Calculated properties

When the gas-phase dissociation SiH3(CH2tBu)⁺ → SiH3⁺ + CH2tBu is calculated with ωB97M-V//ωB97X-D3(BJ) (remark: not checked against measurements), the D(0 K) is 2.22 eV.